First-principles data

Crystal & Case & Theory & Remark & Activation energy (Ea) relative to the adsorbed reactant state [eV] \\
\hline
reaction Ru(PhEt)* → Ru(cyclo[C(CH2CH2)CHCHCHCHCH])* + H* on Ru(10-15) precovered with 13.3 O per nm² & 1.35 nm² cell, PhEt: ethylbenzene & r²SCAN+rVV10//rev-vdW-DF2 & the same calculation in rev-vdW-DF2 missed its lab check on clean surfaces' barriers; the surface itself rearranges; the search may have missed a lower arrangement of the layer & 2.21 \\